the gas-phase reaction Ti2Cl8 → 2 TiCl4 / ωB97M-V//PBE0-D3(BJ) (remark: not checked against measurements) / ΔHd at 298 K (dissociation) 11.5 kJ mol⁻¹
gaseous Re(O)Me⁺, cation of: methyloxorhenium / ωB97M-V//ωB97X-D3(BJ) (remark: a ground state's spin is unsure) / spin degeneracy of the electronic ground state 4
otherwise H-covered Si0.25Ge0.75(001)-2×1, band of the symmetric Ge-H stretch of GeH3 bonded to Si (2 modes per cell) at the reacting site after the step Ge2H6(g) → GeH3* + GeH3* (at the two atoms of one dimer (bare Si and bare Si)), 2.5 nm² cell / PBEsol (remark: the product may have lower forms) / intensity-weighted ⟨ν̃_harm⟩ 2055 cm⁻¹
α-alumina, Al vacancy, charge +3, spin 2, about C1 symmetry, nucleus: O with 4 Al at 1.86 to 1.97 Å, 2.33 Å from the atom with the most spin / r2SCAN on HSE06 geometries (remark: a lower, rearranged state exists; the state is in doubt; the ground state is unsure) / ¹⁷O quadrupolar coupling constant CQ 2.81 MHz / ∫(ρ↑ − ρ↓) dV over the atom's Voronoi cell 0.114 electrons
electron attachment to an isolated Y(OH)₃ molecule with dissociation into neutral Y(OH)₂ and the OH⁻ anion / PBE0-D3(BJ)//ωB97X-D3(BJ) (remark: not checked against measurements) / reaction threshold energy from thermochemistry at 0 K 3.52 eV
reaction Mo((CH3)3CN)2(N(CH3)2)2* + H* → Mo((CH3)3CN)2(N(CH3)2)* + HN(CH3)2* on Mo/N-terminated β-Mo2N(001) / optB88-vdW//rev-vdW-DF2 (remark: the same calculation in rev-vdW-DF2 missed its lab check; the program warned about an electronic state; the saddle is only one stage's, and another may be higher; DFT didn't follow the whole path) / ETS − EIS, with the reactants adsorbed separately as the initial state 1.69 eV
reaction Ir(Me-amd)(CO)2* + H* → Ir(CO)2* + HMe-amd* on Al/Ir-terminated IrAl(110), HMe-amd: N,N'-dimethylacetamidine, Me-amd: N,N'-dimethylacetamidinate / harmonic transition-state theory on rev-vdW-DF2 (remark: this method missed its lab check on barriers; the saddle is only one stage's, and another may be higher; DFT didn't follow the whole path) / log10 of the forward rate constant in site⁻¹ s⁻¹ at 200 °C and unit coverages 2.2 / log10 of the forward rate constant in site⁻¹ s⁻¹ at 300 °C and unit coverages 4.1 / log10 of the forward rate constant in site⁻¹ s⁻¹ at 400 °C and unit coverages 5.4 / log10 of the reverse reaction rate per site in s⁻¹ at unit coverages and 300 °C 6.5
a-InGaZnO (In:Ga:Zn = 5:1:3), O atom (bonded to 3 In and 1 Zn; 3.02 Å from the defect) at an O vacancy holding two H (charge +2; as one H on metal and a hydroxyl; the missing O was bonded to 2 In and 1 Zn; nearest metals In at 2.0 Å, In at 2.1 Å, Zn at 2.3 Å, In at 3.2 Å and Zn at 3.3 Å) / HSE06 on r2SCAN geometries (remark: such values missed their lab check; a learned potential made the glass) / ¹⁷O QCC (C_Q) -1.45 MHz
amorphous form of InGaZnO₄, interstitial H (charge 0; as H on metal; nearest metals Zn at 2.0 Å, Ga at 2.5 Å, Zn at 2.6 Å, Ga at 2.8 Å and Ga at 3.2 Å) / r2SCAN (remark: not checked against measurements; a learned potential made the glass; the structure isn't a minimum in HSE06; this form is never the stable one in HSE06) / standard deviation σ of the entire In, Ga and H hyperfine pattern in ESR 20.8 mT / standard deviation of the full EPR spectrum due to In, Ga and H hyperfine splittings excluding the largest-contributing nucleus 5.6 mT / spin participation number divided by the number of atoms in the cell (N ≈ 170) 0.025
atomic oxygen on the bare RuO₂(110) surface, coverage of 0.85 × 10¹⁴ cm⁻² / r2SCAN+rVV10 (remark: may include a change of the slab's magnetic state; the slab's magnetism is unchecked; the slab's magnetism is probably much exaggerated) / E_def,surf 0.67 eV / E_int between the deformed adsorbate and surface -4.55 eV / adsorption energy contribution from nonlocal vdW correlation -0.11 eV / zero-point vibrational energy difference upon adsorption 0.08 eV / highest harmonic vibrational frequency of the adsorbate 872 cm⁻¹
(Zn, Sb) co-doped rutile TiO₂ with 1 Zn and 2 Sb on Ti sites in 8 formula units, stress-free orthorhombic cell (Imm2), most stable ordering examined, axes of the rutile prototype with a ≤ b / PBEsol (remark: the same calculation in PBEsol on the r2SCAN+rVV10 structure missed its lab check; its symmetry isn't settled; one mode may be slightly unstable) / electronic dielectric constant along a 5.93 / ion-clamped dielectric constant along b 5.93 / high-frequency dielectric constant along c 6.64
clean W(110) surface, surface W atom (bonded to H and 10 W; level with the adsorbate-free surface's top heavy atom; one of 6 alike) beside reacted AsH3 (split into As (on W) and 3 × H (on W)), coverage 0.88 × 10¹⁴ cm⁻² / PBEsol ΔSCF on r2SCAN+rVV10 geometries (remark: its lab check passed, but had no case like this; other products may be lower) / BE(W 4f7/2) relative to the Fermi edge with single-line experimental calibration 31.19 eV / W 4f7/2 binding energy shift relative to the substrate peak -0.20 eV
vacant O site in amorphous In–Ga–Zn oxide (In:Ga:Zn = 2:3:1), structure 6, 174 atoms per cell, EF = EC, μ = ½E(O₂) / r2SCAN (remark: a learned potential made the glass; not checked against measurements) / ΔEf of the most stable configuration among the sites, q = +2 1.84 eV / ΔEf of the most stable configuration among the sites, q = 0 2.68 eV
gaseous TeCl(SH), name: chloro(sulfanyl)tellurium / ωB97M-V//ωB97X-D3(BJ) / Te 5p contribution to the orbital occupied by the extra electron at the optimized anion geometry 87 % / Cl 3p contribution to the orbital occupied by the extra electron at the optimized anion geometry 10 % / r.m.s. radius of the attached electron's orbital in the geometry-optimised anion 1.8 Å
baddeleyite-type TiO2 with 4 Hf for Ti in 8 formula units, one special quasirandom structure, stress-free / PBEsol (remark: not checked against measurements; functionals give different forms of the baddeleyite-type cell; these methods wrongly put other TiO2 phases below rutile; the baddeleyite-type cell's phonons weren't tested) / total energy with respect to the rutile phase -92.2 meV per formula unit
SiF₄ adsorbed on the Ru(0001) surface / detailed balance with unit sticking on optB88-vdW//rev-vdW-DF2 (remark: the same calculation in rev-vdW-DF2 missed its lab check on binding energies) / log10 of the rate constant for desorption in s⁻¹ at 200 °C 12.2 / log10 of the rate constant for desorption in s⁻¹ at 300 °C 12.5 / log10 of the rate constant for desorption in s⁻¹ at 400 °C 12.7
wurtzite-type GaN with calcium substituted on 8.33% and zirconium on 8.33% of the cation sites, fully relaxed, one Ga₄₀Ca₄Zr₄N₄₈ SQS, lowest unconstrained polarization switching pathway found for 48 f.u. / r2SCAN+rVV10 (remark: not checked against measurements) / energy barrier for polarization reversal 92.3 meV per formula unit
N₂H₄* + Cl* → NH₂NH* + HCl* on Mo(110) (5.3 Cl/nm² precoverage), supercell area of 1.12 nm² / rev-vdW-DF2 (remark: this method missed its lab check on clean surfaces' barriers; the layer rearranges into a higher form than its reference, and a lower one may exist) / ETS − EIS, with the reactants adsorbed separately as the initial state 1.36 eV
Cu(100) with a terrace Cl density of 1.0 per nm², etch step *CuCl + *Cl → CuCl2(g) (the Cu is an adatom, and takes Cl from the terrace), 1.01 nm² supercell / rev-vdW-DF2//r2SCAN+rVV10 (remark: not checked against measurements) / energy of reaction to the adsorbed products, desorption energy not included -0.02 eV
Si(001)-2×1, clean, simulated with four surface dimers per cell, reaction SiH3CH3(g) → SiH2CH3* + H* (dissociative adsorption) at the two atoms of one dimer (bare Si and bare Si), 1.18 nm² supercell / r2SCAN+rVV10 (remark: not checked against measurements) / adsorption energy of the reactant before it reacts (negative values mean binding) -0.61 eV / energy change on going from the separated reactants to the product -2.35 eV
AlH2(CH3) adsorbed on Al/Ni-terminated NiAl(110) / detailed balance with unit sticking on RPBE//rev-vdW-DF2 (remark: the same calculation in rev-vdW-DF2 missed its lab check on binding energies) / log10 of the rate constant for desorption in s⁻¹ at 200 °C 1.2 / log10 of the rate constant for desorption in s⁻¹ at 300 °C 4.0 / log10 of the rate constant for desorption in s⁻¹ at 400 °C 5.9
Be-substituted rocksalt MgO (2 Be_Mg per 16-f.u. cell), single SQS, (111) film under -1% biaxial strain, space group P1 / DD-PBE0 on r2SCAN+rVV10 geometries (remark: not checked against measurements) / calculated bandgap 8.0 eV
(0001)-oriented wurtzite Al₀.₆₇Sc₀.₃₃N between shorted (111)-oriented platinum electrodes, 10-cation-layer monodomain film, zigzag-chain ordering of the minority cation, abrupt interfaces, face-centered cubic platinum strained to match / r2SCAN+rVV10 (remark: not checked against measurements) / out-of-plane polarization change ΔPz from the layered hexagonal phase to the film-center structure at zero field 107.8 μC cm⁻² / D-field in the middle of the film 108.5 μC cm⁻² / mid-film strain along the film normal, referenced to bulk with identical in-plane lattice constants 0.2 % / mean cation–anion relative polar displacement along the plane normal in the bulk 0.50 Å
amorphous Si₂N₂O terminated with 1.7 NH₂, 3.4 OH and 3.4 NH groups per nm², etch step (*NH)2(*O)SiF + HF(g) + NH3(g) → (*NH)(*O)SiF2 + *NH2 + NH3(g) (HF breaking the Si-N back bond, with NH3 as the proton's relay), reactant geometry at the Si center: r(Si-F) = 1.59 Å, r(Si-O) = 1.64 Å, r(Si-N) = 1.69, 1.71 Å, the 1.71 Å bond dissociates, in-plane cell area 1.18 nm² / HSE06-D3(BJ)//r2SCAN+rVV10 (remark: one patch of a glass that a learned potential made; one site of one small amorphous model; the surface is metastable, as it has a lower form) / calculated energy gap Eg of the thin slab with its surface states prior to the reaction 5.19 eV / vacuum-referenced highest occupied eigenvalue of the slab prior to the step -6.20 eV / vacuum-referenced lowest unoccupied eigenvalue of the slab prior to the step -1.02 eV